HSE06 predicts that CoPtB2 (C2/m) has a volume of 9.1 Å³/atom.

rev-vdW-DF2 predicts that AlGaIn6N6As2 (Cm) has a volume of 17.1 Å³/atom.